First-principles data

## (-111) facet of monoclinic HfO2, bare before replacement of O by 2 Cl at 0.8 nm⁻², recoil ejection of Hf from the surface, kick along the outward normal to Hf, 5 Hf-O and 2 Hf-Cl bonds to the surface, 1.77 Å below the highest atom, 1.31 nm² cell at 0 K, one trajectory at 25.53 eV recoil
r2SCAN molecular dynamics results
rise in potential energy 9.94 fs into the simulation: 1.75 eV
rise in potential energy 21 fs into the simulation: 4.99 eV
rise in potential energy 33.33 fs into the simulation: 7.36 eV
rise in potential energy 44.9 fs into the simulation: 9.55 eV
rise in potential energy 61.12 fs into the simulation: 13.20 eV
rise in potential energy 80.46 fs into the simulation: 14.67 eV

## restructured variant of non-crystalline Si3N4 carrying both NH and F, one impact of a neutral 35 eV Ar atom, normal incidence aimed 1.77 Å from H and 1.30 Å from N, the first 0.7 Å above the top and the second at the top, slab at 0 K, host's highest atom as depth zero with negative values above it
r2SCAN molecular dynamics results
remark: one trajectory, not a mean; a learned potential made the glass
rise in potential energy 246.6 fs into the simulation: 14.53 eV
rise in potential energy 327.3 fs into the simulation: 9.42 eV